* monoclinic hafnium oxide in P21/c, La–C complex (La_Hf–C_O), charge +2, spin 1/2, on the O site with 3 Hf at a mean 2.08 Å, about C1 symmetry, nucleus: O with 4 Hf at 2.10 to 2.23 Å, 2.65 Å from the atom with the most spin: HSE06 ¹⁷O isotropic hyperfine coupling constant -10.8 MHz, A_dip(¹⁷O) (A∥ = A_iso + 2A_dip) -2.92 MHz, electric quadrupole interaction constant eQV_zz/h of O-17 -1.00 MHz, nuclear quadrupole coupling asymmetry η 0.74, site spin magnetisation (Voronoi-cell integration) 0.021 electrons, site-projected net spin of s character (PAW sphere) 0.001 electrons
* α-Al2O3 in R-3c, C on Al's site next to F on O's site, charge +1, spin 1/2, about C1 symmetry, nucleus: O with 1 C at 1.39 Å and 3 Al at 1.97 to 2.19 Å, 1.39 Å from the atom with the most spin: PBEsol on HSE06 geometries ¹⁷O isotropic hyperfine coupling constant -10.6 MHz, A_dip(¹⁷O) (A∥ = A_iso + 2A_dip) -13.6 MHz, electric quadrupole interaction constant eQV_zz/h of O-17 -8.42 MHz, site spin magnetisation (Voronoi-cell integration) 0.074 electrons
* monoclinic zirconia, N–Ga complex (N_O–Ga_Zr), charge -1, spin 1/2, on the O site with 3 Zr at a mean 2.09 Å, about C1 symmetry, nucleus: O with 4 Zr at 2.13 to 2.30 Å, 3.06 Å from the atom with the most spin: r²SCAN on HSE06 geometries (remark: this charge is never the stable one; in a test radical the isotropic part was over 25% off the all-electron value) ¹⁷O isotropic hyperfine coupling constant -4.93 MHz, A_dip(¹⁷O) (A∥ = A_iso + 2A_dip) -2.24 MHz